Simulation summary

Zr3N (zirconium nitride) (R-3c, rhombohedral), dilute S solute; r²SCAN; solution energy of S: -3.45 eV; ΔH_sol(S) at saturation: 0.31 eV; relaxation volume of the S solute: 13.4 Å3
Ti5Si4 (titanium silicide) (P4_12_12, tetragonal), (210) facet; r²SCAN; specific surface energy: 2.13 J m-2
Ca2TiRuO6 (P21/c); r²SCAN; density: 4.80 g/cm^3; energy relative to competing phases: 5 meV per atom; cohesion energy: 5.98 eV/atom; N(EF): 0.26 per eV per atom
Zr-Fe-Al compound ZrFe4Al8 (I4/mmm, tetragonal); r²SCAN; enthalpy of formation: -0.38 eV/atom
Pt2HfSi (platinum hafnium silicide) (Cmcm, orthorhombic), (111) facet, sites: 2; RPA, on RPBE's structures; E_ads^RPA(CO): -1.06 eV
Nb-In compound Nb5In2 (C2/m, monoclinic); r²SCAN+rVV10; bulk modulus: 156 GPa
L12 Fe3Ga (Pm-3m, cubic); r²SCAN; magnetic moment: 1.82 μ_B/atom
Ta3Al2C (tantalum aluminum carbide) (P4_132, cubic); r²SCAN; V/N: 14.7 Å^3/atom